DFT results

[HSE06 on r²SCAN geometries] glassy InGaZnO₄, O atom (bonded to 1 Ga and 3 Zn; 3.24 Å from the defect) at interstitial H (charge -1; as a hydroxyl; nearest metals Ga at 2.2 Å, Ga at 2.5 Å, Ga at 2.7 Å, Zn at 2.8 Å and In at 3.0 Å) (remark: such values missed their lab check; a learned potential made the glass; metals trap two of the electrons, and in HSE06 such forms are almost never as stable as charge +1; includes a lasting rearrangement of the glass): ¹⁷O quadrupole coupling C_Q (eQV_zz/h) = 3.72 MHz